the transition state for diffusion of N into the Mo(111) surface, 1.9 N atoms/nm², between its most stable site up to 2.15 Å deep and that 2.15 to 4.3 Å deep by rev-vdW-DF2 -> vertical position of N above the clean surface's outermost atoms -3.74 angstrom, minimum N–Mo interatomic distance 1.93 angstrom, net Bader charge of N -1.35 e